{"compound": "GdIn3O6", "space_group": "C2", "method": "r2SCAN", "remark": "the magnetic order is undecided", "maximum local magnetic moment [Bohr magnetons]": 6.83, "μ_0M_s [T]": 0.15, "FM stabilisation energy against the most favourable competing order [meV per magnetic atom]": -3}
{"compound": "Be4Ni3Al5O16", "space_group": "P1", "method": "r²SCAN+U", "maximum local magnetic moment [Bohr magnetons]": 1.05, "μ_0M_s [T]": 0.15, "FM stabilisation energy against the most favourable competing order [meV per magnetic atom]": 2}
{"compound": "NaCo2O4", "space_group": "P21/m", "method": "r²SCAN+U", "maximum local magnetic moment [Bohr magnetons]": 1.00, "μ_0M_s [T]": 0.00, "FM stabilisation energy against the most favourable competing order [meV per magnetic atom]": -21.8, "experiment": "Na0.5CoO2 (alloy, Pmmn): ordered moment = 0.34 μB (for Co, Co1 site (larger moment), low temperature, neutron diffraction)"}
{"compound": "Rh2O3(II)-type ferric oxide", "method": "r²SCAN+U", "maximum local magnetic moment [Bohr magnetons]": 3.90, "μ_0M_s [T]": 0.00, "FM stabilisation energy against the most favourable competing order [meV per magnetic atom]": -215, "experiment": "Fe2O3 (α, corundum, R-3c): ordered moment = 5 μB (for Fe, approximate, neutron diffraction); Fe2O3 (γ (maghemite)): saturation magnetisation = 0.547 T"}